Simulation summary

r2SCAN+rVV10 run on K4NaAuP2 in #194 finished: volume = 30 Å³/atom
r2SCAN+rVV10 run on Tl8NpS6 in R-3 finished: volume = 29 Å³/atom
r2SCAN+rVV10 run on CaMg2At6 in #12 finished: volume = 39 Å³/atom
r2SCAN meta-GGA run on Y4Ir3Au in #123 finished: volume = 21 Å³/atom
r2SCAN meta-GGA run on Hf5NbC5 in #12 finished: volume = 13 Å³/atom
r2SCAN meta-GGA run on CaIrGeSi2 in #107 finished: volume = 18 Å³/atom
r2SCAN meta-GGA run on Ti5AlSb2 in #140 finished: volume = 18 Å³/atom
r2SCAN+rVV10 run on Rb2MgTe2 in #72 finished: volume = 40 Å³/atom